Cr<sub>2</sub>In (1 0 1) in I4/mmm, t<sub>film</sub> = 8.6 Å by r2SCAN meta-GGA => density of states within about 0.2 eV of the Fermi level 0.652 states/eV per atom